* Ba$_2$WO$_5$ (Pnma), Sn$_{\mathrm{W}}$ defect, 1/4 substitution: DFT-r2SCAN net spin moment of the cell 2 μB, largest spin moment on one atom 0.417 μB
* CsTlBr2 (R-3m), neutral Tl interstitial, 28-atom cell: r2SCAN+rVV10 net spin moment of the cell 1 μB, largest spin moment on one atom 0.176 μB
* ZrMoO$_5$ (C2/c), N$_{\mathrm{O}}$ defect (site 2 of 3), 10% N-doped: TASK net spin moment of the cell 0.999 μB, largest spin moment on one atom 0.408 μB
* Cd3ZnS2Te2 (Pmm2), neutral Te-on-Cd antisite (next to 4 S), 32-atom cell: DFT (LDA) net spin moment of the cell 1.998 μB, largest spin moment on one atom 1.131 μB